Formula, Symmetry, System, Functional, E_surf [J m-2]
lanthanum copper oxyselenide(100), P4/nmm, film thickness 4.0 Å, PBEsol, 0.74